Computed values

At the HSE06 level, an Au-for-Cu substitution (AuCu) in YCu2Zn3 in P6/mmm, no. 191 (substituted fraction x = 1/12) shows a substitution energy of -0.65 eV.